formula & space group & method & result \\
\hline
orthorhombic Sc$_{2}$MgTe$_{4}$ & Ama2, No. 40 & MACE-MPA-0 (machine-learned potential) & V/N 38.7 Å³ per atom \\
BaCuPO4 & I-4 & LAK & calculated VBM–CBM gap 1.37 eV \\